Q: What does scalar-relativistic MP2 give for a free pair of neutral calcium and iron atoms (spin-polarized (unrestricted), lowest state found) (remark: unlike r2SCAN's)?
A: The 2M_S at R = 1.4 Å is 0.00, the 2M_S at R = 1.5 Å is 0.00, the 2M_S at R = 1.6 Å is 0.00, the 2M_S at R = 2 Å is 0.00 and the 2M_S at R = 2.2 Å is 0.00.

Q: What does scalar-relativistic r2SCAN give for a free pair of neutral sodium and lutetium atoms (spin-polarized (unrestricted), lowest state found)?
A: The 2M_S at R = 0.6 Å is 0.00, the 2M_S at R = 0.7 Å is 2, the 2M_S at R = 1.4 Å is 2, the 2M_S at R = 1.5 Å is 2, the 2M_S at R = 1.6 Å is 2 and the 2M_S at R = 1.8 Å is 2.